Compound; Symmetry; System; Functional; Remark; Result
ordered Ga0.25Al0.75P; #215; tin at the phosphorus position, an ordered alloy, in the growth that favours it most, with chemical potentials relative to the elements of 0 eV for Sn and -1.05 eV for P; r2SCAN with HSE06 band edges; not checked against measurements; "formation energy at the VBM for charge state +2 1.54 eV; formation energy at the VBM for charge state +1 1.66 eV; formation energy at the VBM for charge state -1 3.37 eV; midgap formation energy 2.22 eV"
ordered Ga0.875Al0.125As; #216; tantalum at the aluminum position, an ordered alloy, in the growth that favours it most, with chemical potentials relative to the elements of -0.51 eV for Ta and -0.49 eV for Al; r2SCAN with HSE06 band edges; "a lower state may be missing; not checked against measurements"; formation energy at the VBM for charge state -2 6.58 eV
Zn2SnO4; P4122; As on Sn's site, in the growth that favours it most, with chemical potentials relative to the elements of -1.03 eV for As and -2.42 eV for Sn; r2SCAN with HSE06 band edges; not checked against measurements; "formation energy at the VBM for charge state +1 -2.12 eV; formation energy at the VBM for charge state -1 4.42 eV; midgap formation energy -0.48 eV"
YAl3N4; #8; beryllium at the yttrium position, an ordered alloy, in the growth that favours it most, with chemical potentials relative to the elements of -1.33 eV for Be and -2.89 eV for Y; r2SCAN with HSE06 band edges; "the host itself is unstable; the chemical potentials are unsure; not checked against measurements"; "formation energy at the VBM for charge state +1 -1.86 eV; formation energy at the VBM for charge state 0 -0.37 eV; formation energy at the VBM for charge state -1 1.21 eV; midgap formation energy -0.65 eV"
ordered Hf0.5Zr0.5O2; #4; erbium at the zirconium position, an ordered alloy, in the growth that favours it most, with chemical potentials relative to the elements of -8.1 eV for Er and -9.04 eV for Zr; r2SCAN with HSE06 band edges + a polaron self-interaction correction; "the guest's 4f shell is frozen; not checked against measurements"; formation energy at the VBM for charge state 0 1.73 eV
orthorhombic Sb2S3; -; ruthenium at an interstitial site, in the growth that favours it most, with chemical potentials relative to the elements of -1.16 eV for Ru; r2SCAN+rVV10 with HSE06 band edges; "a lower state may be missing; not checked against measurements"; "formation energy at the VBM for charge state +5 -0.70 eV; formation energy at the VBM for charge state +4 -0.66 eV; formation energy at the VBM for charge state +3 -0.47 eV; formation energy at the VBM for charge state +2 0.05 eV; formation energy at the VBM for charge state +1 1.63 eV; formation energy at the VBM for charge state 0 2.60 eV"
InSb; -; lead at the indium position, in the growth that favours it most, with chemical potentials relative to the elements of -0.07 eV for Pb and -0.41 eV for In; r2SCAN+rVV10 with HSE06 band edges + a hydrogenic model with r2SCAN's band mass; "an unsure finite-size correction; not checked against measurements"; formation energy at the VBM for charge state 0 0.59 eV
zinc-blende ZnS; F-43m; interstitial Co, in the growth that favours it most, with chemical potentials relative to the elements of 0 eV for Co; r2SCAN with HSE06 band edges; "a lower state may be missing; the defect may not keep this charge in a larger cell; not checked against measurements"; formation energy at the VBM for charge state -2 10.61 eV
ordered Mg0.75Cd0.25Te; #215; arsenic at an interstitial site, an ordered alloy, with the pure elements as reservoirs; HSE06; "a lower state may be missing; the guest may have taken a host atom's site; not checked against measurements"; formation energy at the VBM for charge state +3 0.35 eV
ordered Mg0.5Zn0.5O; #26; bismuth at the magnesium position, an ordered alloy, in the growth that favours it most, with chemical potentials relative to the elements of 0 eV for Bi and -3.81 eV for Mg; r2SCAN with HSE06 band edges; "the host itself is unstable; the chemical potentials are unsure; not checked against measurements"; "formation energy at the VBM for charge state +1 -1.62 eV; midgap formation energy 0.31 eV"
Ga3AlP4; P-43m; Pb on Al's site, an ordered alloy, in the growth that favours it most, with chemical potentials relative to the elements of -0.04 eV for Pb and -1.44 eV for Al; r2SCAN with HSE06 band edges; not checked against measurements; "formation energy at the VBM for charge state +1 0.02 eV; formation energy at the VBM for charge state -1 3.89 eV"
c-BAs; -; vanadium at the boron position, in the growth that favours it most, with chemical potentials relative to the elements of -1.84 eV for V and -0.24 eV for B; r2SCAN with HSE06 band edges; not checked against measurements; "formation energy at the VBM for charge state +2 4.31 eV; formation energy at the VBM for charge state +1 4.16 eV; formation energy at the VBM for charge state 0 4.56 eV; formation energy at the VBM for charge state -1 5.64 eV; formation energy at the VBM for charge state -2 8.02 eV; midgap formation energy 4.56 eV"
ordered InAs0.25P0.75; #215; iron at an interstitial site, an ordered alloy, in the growth that favours it most, with chemical potentials relative to the elements of -0.25 eV for Fe; r2SCAN+rVV10 with HSE06 band edges; "a lower state may be missing; not checked against measurements"; "formation energy at the VBM for charge state +3 1.00 eV; formation energy at the VBM for charge state +2 0.97 eV; formation energy at the VBM for charge state +1 1.48 eV; midgap formation energy 2.05 eV"
C-type La2O3; -; palladium at an interstitial site, in the growth that favours it most, with chemical potentials relative to the elements of 0 eV for Pd; r2SCAN with HSE06 band edges; "a lower state may be missing; an unsure finite-size correction; not checked against measurements"; formation energy at the VBM for charge state +4 -3.99 eV
InAl3As4; P-43m; Si on As's site, an ordered alloy, in the growth that favours it most, with chemical potentials relative to the elements of 0 eV for Si and -0.78 eV for As; r2SCAN with HSE06 band edges; "the defect may not keep this charge in a larger cell; not checked against measurements"; "formation energy at the VBM for charge state +2 2.64 eV; formation energy at the VBM for charge state +1 1.99 eV"
orthorhombic Sb2Se3; #62; platinum at an interstitial site, in the growth that favours it most, with chemical potentials relative to the elements of -0.86 eV for Pt; r2SCAN+rVV10 with HSE06 band edges; "a lower state may be missing; not checked against measurements"; "formation energy at the VBM for charge state -2 3.25 eV; formation energy at the VBM for charge state -3 5.34 eV; midgap formation energy 1.52 eV"
BiSbTe3; #10; beryllium at the bismuth position, an ordered alloy, in the growth that favours it most, with chemical potentials relative to the elements of -0.92 eV for Be and -0.67 eV for Bi; r2SCAN+rVV10 with HSE06 band edges; "an unsure finite-size correction; not checked against measurements"; "formation energy at the VBM for charge state +1 1.45 eV; formation energy at the VBM for charge state -1 0.97 eV; midgap formation energy 0.67 eV"
alpha-AlF3; #167; selenium at the fluorine position, in the growth that favours it most, with chemical potentials relative to the elements of 0 eV for Se and -4.33 eV for F; r2SCAN with HSE06 band edges; "an unsure finite-size correction; not checked against measurements"; "formation energy at the VBM for charge state +5 -8.50 eV; formation energy at the VBM for charge state +4 -8.09 eV; formation energy at the VBM for charge state +3 -6.96 eV; formation energy at the VBM for charge state +2 -3.59 eV"
2H-MoSe2; -; vanadium at the molybdenum position, with the pure elements as reservoirs; HSE06; "not converged with the cell's size; a hybrid suits this metal reservoir poorly; not checked against measurements"; formation energy at the VBM for charge state 0 0.03 eV
cubic Sc2O3; #206; gold at an interstitial site, in the growth that favours it most, with chemical potentials relative to the elements of 0 eV for Au; r2SCAN with HSE06 band edges; "a lower state may be missing; an unsure finite-size correction; not checked against measurements"; "formation energy at the VBM for charge state +5 -0.54 eV; formation energy at the VBM for charge state +4 -0.34 eV; formation energy at the VBM for charge state +3 0.30 eV"
1T-HfS2; -; cobalt at the hafnium position, in the growth that favours it most, with chemical potentials relative to the elements of -0.9 eV for Co and -4.75 eV for Hf; r2SCAN+rVV10 with HSE06 band edges; not checked against measurements; "formation energy at the VBM for charge state +1 2.10 eV; formation energy at the VBM for charge state 0 1.96 eV; formation energy at the VBM for charge state -1 2.30 eV; midgap formation energy 1.37 eV"
clausthalite (PbSe); -; nitrogen at the selenium position, in the growth that favours it most, with chemical potentials relative to the elements of -1.03 eV for N and -1.33 eV for Se; r2SCAN+rVV10 with HSE06 band edges + a hydrogenic model with r2SCAN's band mass; not checked against measurements; formation energy at the VBM for charge state 0 3.50 eV
ordered In0.25Al0.75P; #215; ruthenium at the indium position, an ordered alloy, in the growth that favours it most, with chemical potentials relative to the elements of -0.72 eV for Ru and -0.09 eV for In; r2SCAN with HSE06 band edges; "an unsure finite-size correction; not checked against measurements"; formation energy at the VBM for charge state -3 9.96 eV
ZrSiO4; #141; ruthenium at the silicon position, in the growth that favours it most, with chemical potentials relative to the elements of -1.39 eV for Ru and -7.11 eV for Si; r2SCAN with HSE06 band edges; not checked against measurements; "formation energy at the VBM for charge state -3 17.13 eV; midgap formation energy 3.10 eV"
GaSb; -; gold at the gallium position, in the growth that favours it most, with chemical potentials relative to the elements of -0.06 eV for Au and -0.37 eV for Ga; r2SCAN+rVV10 with HSE06 band edges; "an unsure finite-size correction; not checked against measurements"; "formation energy at the VBM for charge state 0 1.28 eV; formation energy at the VBM for charge state -1 1.48 eV; formation energy at the VBM for charge state -2 1.91 eV; midgap formation energy 1.03 eV"
wurtzite BeO; P63mc; Pb on Be's site, in the growth that favours it most, with chemical potentials relative to the elements of 0 eV for Pb and -3.46 eV for Be; r2SCAN with HSE06 band edges; "not converged with the cell's size; an unsure finite-size correction; not checked against measurements"; "formation energy at the VBM for charge state +2 0.22 eV; formation energy at the VBM for charge state -3 32.25 eV; formation energy at the VBM for charge state -4 41.09 eV"
ferroelectric LiTaO3; R3c; Be on Ta's site, in the growth that favours it most, with chemical potentials relative to the elements of -4.85 eV for Be and -8.51 eV for Ta; r2SCAN with HSE06 band edges; not checked against measurements; "formation energy at the VBM for charge state +3 0.67 eV; formation energy at the VBM for charge state +2 1.20 eV; formation energy at the VBM for charge state +1 2.93 eV; formation energy at the VBM for charge state 0 4.88 eV; formation energy at the VBM for charge state -3 10.89 eV; midgap formation energy 2.73 eV"
beta-YF3; -; phosphorus at an interstitial site, in the growth that favours it most, with chemical potentials relative to the elements of 0 eV for P; r2SCAN with HSE06 band edges; "a lower state may be missing; an unsure finite-size correction; not checked against measurements"; "formation energy at the VBM for charge state +5 -15.43 eV; formation energy at the VBM for charge state +4 -10.99 eV; formation energy at the VBM for charge state +3 -8.41 eV; formation energy at the VBM for charge state -5 47.31 eV"
PbZrO3; Pbam; interstitial Au, in the growth that favours it most, with chemical potentials relative to the elements of 0 eV for Au; r2SCAN with HSE06 band edges; "a lower state may be missing; not checked against measurements"; "formation energy at the VBM for charge state +3 -1.30 eV; formation energy at the VBM for charge state +2 -0.02 eV; formation energy at the VBM for charge state +1 0.94 eV; formation energy at the VBM for charge state 0 4.12 eV; formation energy at the VBM for charge state -1 6.33 eV; midgap formation energy 2.87 eV"
WO3; P21/c; Pd on W's site, in the growth that favours it most, with chemical potentials relative to the elements of -0.08 eV for Pd and -5.96 eV for W; r2SCAN with HSE06 band edges; not checked against measurements; "formation energy at the VBM for charge state +1 3.79 eV; formation energy at the VBM for charge state 0 5.16 eV; formation energy at the VBM for charge state -1 6.34 eV; formation energy at the VBM for charge state -2 7.68 eV; formation energy at the VBM for charge state -3 10.11 eV; midgap formation energy 4.58 eV"
rhombohedral BaTiO3; -; tungsten at an interstitial site, in the growth that favours it most, with chemical potentials relative to the elements of 0 eV for W; r2SCAN with HSE06 band edges; "a lower state may be missing; the guest may have taken a host atom's site; not checked against measurements"; "formation energy at the VBM for charge state +3 -2.73 eV; formation energy at the VBM for charge state +2 0.80 eV"
ordered Ga0.5Al0.5Sb; #115; nickel at the aluminum position, an ordered alloy, in the growth that favours it most, with chemical potentials relative to the elements of -0.86 eV for Ni and -0.48 eV for Al; r2SCAN+rVV10 with HSE06 band edges; "the defect may not keep this charge in a larger cell; not checked against measurements"; "formation energy at the VBM for charge state +1 2.35 eV; formation energy at the VBM for charge state -3 4.98 eV"